DFT results

hexagonal tungsten niobium aluminum nitride (WNbAlN3) (P-62c, hexagonal) | vdW-DF-cx (remark: doubtful: it includes the strain energy of another functional's geometry) | formation energy -1.00 eV atom⁻¹
trigonal lanthanum aluminum oxide (LaAlO3) (P3m1, trigonal) | GGA-PBEsol (remark: doubtful: it includes the strain energy of another functional's geometry) | formation energy -2.84 eV atom⁻¹ [observed: La2Al2O6 (R-3c): formation enthalpy = -3588 kJ/mol, or -3.7185 eV/atom (298 K)]
monoclinic PtNiGeSi (Pm, monoclinic) | PET-OMat-S (machine-learned potential) | formation energy -0.47 eV atom⁻¹
orthorhombic tantalum selenide (Ta2Se5) (Pmmn, orthorhombic) | GGA-PBEsol | formation energy -0.37 eV atom⁻¹
γ-InSe (R3m) | LDA | formation energy -0.50 eV atom⁻¹ [observed: formation enthalpy = -118 kJ/mol (rhombohedral, 298 K)]
monoclinic strontium hafnium titanium oxide (Sr2HfTiO6) (C2/m, monoclinic) | r²SCAN | formation energy -3.61 eV atom⁻¹
tetragonal indium gallium nitride (In2GaN3) (I-4m2, tetragonal) | PET-OMat-S+D3(BJ) (machine-learned potential) | formation energy -0.19 eV atom⁻¹
orthorhombic tin hafnium oxide (SnHfO4) (Pnc2, orthorhombic) | GGA-PBEsol | formation energy -2.69 eV atom⁻¹
rhombohedral Ni3SeO6 (R3, rhombohedral) | GGA-PBEsol | formation energy -0.74 eV atom⁻¹
hexagonal ordered InSe0.75S0.25 (P-6m2, hexagonal) | PET-OMAD-S+D3(BJ) (machine-learned potential) | formation energy -0.46 eV atom⁻¹
trigonal ordered Cd0.5Mg0.5Te (P3m1, trigonal) | SevenNet-l3i5 (machine-learned potential) | formation energy -0.67 eV atom⁻¹
monoclinic PdNi3SiGe3 (Pm, monoclinic) | MACE-MPA-0 (machine-learned potential) | formation energy -0.37 eV atom⁻¹
orthorhombic mercury palladium oxide (HgPdO2) (Pmna, orthorhombic) | SevenNet-0 (machine-learned potential) | formation energy -0.38 eV atom⁻¹
rhombohedral MnGeSeTe (R3m, rhombohedral) | GGA-PBEsol (remark: not the ground state) | formation energy -0.11 eV atom⁻¹
ZnSiN2 (P-6m2) | PBE+D3(BJ) | formation energy 0.35 eV atom⁻¹
tetragonal tin zinc oxide (SnZnO2) (P4/nmm, tetragonal) | LDA (remark: doubtful: it includes the strain energy of another functional's geometry) | formation energy -1.38 eV atom⁻¹
AlGa5N6 (P31m) | PET-MAD-S 1.6 (machine-learned potential) | formation energy -0.84 eV atom⁻¹
orthorhombic ordered W0.5Mo0.5O3 (Cmmm, orthorhombic) | r²SCAN | formation energy -2.11 eV atom⁻¹
Al2Cu (P4/mmm) | SevenNet-l3i5 (machine-learned potential) | formation energy -0.05 eV atom⁻¹ [observed: Al2Cu (I4/mcm): formation enthalpy = -9.75 kcal/mol (298 K)]
trigonal intermetallic Co2Cu (P-3m1, trigonal) | PET-OMat-S (machine-learned potential) | formation energy 0.08 eV atom⁻¹
tetragonal TaNbCN (P4/mmm, tetragonal) | r²SCAN | formation energy -0.89 eV atom⁻¹
monoclinic In4AsSb2P (Pm, monoclinic) | GGA-PBE | formation energy -0.14 eV atom⁻¹
InScO3 (R32) | SCAN (remark: doubtful: it includes the strain energy of another functional's geometry) | formation energy -2.85 eV atom⁻¹
trigonal cadmium mercury zinc selenide (Cd5HgZn2Se8) (P3m1, trigonal) | GGA-PBE | formation energy -0.57 eV atom⁻¹
Pb2HfZrO6 (R3m) | SevenNet-0 (machine-learned potential) | formation energy -2.54 eV atom⁻¹
tetragonal cesium palladium bromide (Cs2PdBr4) (P4/mmm, tetragonal) | GGA-PBE | formation energy -1.34 eV atom⁻¹
orthorhombic niobium vanadium nitride (NbVN2) (Pmm2, orthorhombic) | r²SCAN | formation energy -1.27 eV atom⁻¹
monoclinic scandium aluminum nitride (Sc2AlN3) (C2/m, monoclinic) | r²SCAN | formation energy -1.81 eV atom⁻¹
WRe3Se5Te3 (P3m1) | rVV10 | formation energy 0.02 eV atom⁻¹
orthorhombic ZrTaSiGe (Pmm2, orthorhombic) | PET-OMat-S (machine-learned potential) | formation energy -0.34 eV atom⁻¹
hexagonal niobium tin selenide (NbSn3Se8) (P-6m2, hexagonal) | r2SCAN+D3(BJ) (remark: doubtful: it includes the strain energy of another functional's geometry) | formation energy -0.32 eV atom⁻¹
tetragonal intermetallic W4Pt3 (I4mm, tetragonal) | GGA-PBE | formation energy -0.09 eV atom⁻¹